Calculated properties

Boltzmann equation in PET-MAD, on a structure that the potential relaxed and DFT didn't predicts that MgAlIrS<sub>4</sub> (magnesium aluminum iridium sulfide) in Imma (temperature: 300) has an average κ<sub>L</sub> at 300 K (MLIP, BTE) of 14.79 W/mK, a lattice thermal conductivity (LTC) along the highest-LTC direction, MLFF-based BTE, 300 K of 18.62 W/mK, a lattice thermal conductivity along the least conductive direction at 300 K (BTE, machine-learned potential) of 11.52 W/mK, a max-to-min anisotropy ratio of the phonon thermal conductivity at 300 K from BTE calculations with a machine-learned force field of 1.62, a mean phonon thermal conductivity κ<sub>ph</sub> at 300 K for isotopically pure material (Boltzmann transport, machine-learned force field) of 14.95 W/mK and a mean frequency-normalised phonon linewidth at 300 K from MLIP-based Boltzmann transport of 0.74 %.
Boltzmann equation in PET-MAD, on a structure that the potential relaxed and DFT didn't predicts that MgRh<sub>2</sub>TiO<sub>6</sub> (magnesium rhodium titanium oxide) in R3 (temperature: 300) has an average κ<sub>L</sub> at 300 K (MLIP, BTE) of 17.71 W/mK, a lattice thermal conductivity (LTC) along the highest-LTC direction, MLFF-based BTE, 300 K of 18.56 W/mK, a lattice thermal conductivity along the least conductive direction at 300 K (BTE, machine-learned potential) of 17.29 W/mK, a max-to-min anisotropy ratio of the phonon thermal conductivity at 300 K from BTE calculations with a machine-learned force field of 1.07, a mean phonon thermal conductivity κ<sub>ph</sub> at 300 K for isotopically pure material (Boltzmann transport, machine-learned force field) of 17.80 W/mK and a mean frequency-normalised phonon linewidth at 300 K from MLIP-based Boltzmann transport of 1.04 %.